DFT results

We ran PET-MAD-S 1.6+D3(BJ) (machine-learned potential) on C$_{16}$H$_{22}$Br$_{6}$F$_{2}$As$_{2}$Sn (P-1) and found that its lowest optical-branch frequency at the BZ center (negative for an imaginary mode) is 27.79 cm⁻¹.
When SrYMg$_{4}$Pd$_{2}$ (Amm2) is calculated with MACE-MPA-0 (machine-learned potential), the lowest optical-branch frequency at the BZ center (negative for an imaginary mode) is 67.60 cm⁻¹.
We ran PBEsol+DMFT on CoGeO$_{3}$ (R32) and found that its long-time d-shell moment in the paramagnet (maximum over sites) is 2.869 Bohr magnetons and its instantaneous d-shell moment (maximum over sites) is 2.894 Bohr magnetons.
When In2B2PAs3 (Cm) is calculated with PET-OMAD-S (machine-learned potential), the bulk modulus K is 82 GPa.
We ran r2SCAN on MnGa$_{2}$ (P4/mmm) and found that its ΔE$_{f}$ is -0.2 eV/atom.
When Cr$_{3}$Co$_{4}$ (I4/mmm) is calculated with PBEsol (remark: doubtful: it relaxed to a cell whose proportions differ from the given one's by over 8%), the total magnetic moment per atom is 0.7 Bohr magnetons per atom.
We ran r2SCAN on WCu$_{2}$Al$_{8}$ (C2/m) and found that its density is 5.424 g/cc, its ⟨d$_{NN}$⟩ is 2.618 Å, its unit cell dimension a is 9.275 Å, its lattice parameter b is 3.612 Å, its length of lattice vector c is 10.23 Å and its conventional unit-cell parameter β is 109.7 deg.
When D022 ZrAl$_{3}$ is calculated with optB88-vdW, the calculated band gap is 0.0 eV. Experimentally, ZrAl3 (tetragonal, I4/mmm) has a band gap of 0 eV (a metal, no gap).